Simulation summary

[PBEsol0] Cd1 Pb5 Se3 Te3 [P3m1]: elastic constant C33 = 75.89 GPa, elastic constant C44 = 31.32 GPa, Poisson's ratio (Hill average) = 0.324, longitudinal speed of sound in a polycrystal = 3.151 km/s, transverse speed of sound in a polycrystal = 1.607 km/s, elastic Debye temperature = 173.4 K
[DFT (PBEsol)] WPtRh [I4mm]: lowest optical phonon at the zone centre (negative if imaginary) = 113.4 cm⁻¹, resistivity from phonons at 300 K (in the basal plane) = 8.648 μΩ cm, resistivity from phonons at 300 K (along c) = 40.24 μΩ cm, electrons' mean free path at 300 K = 6.672 nm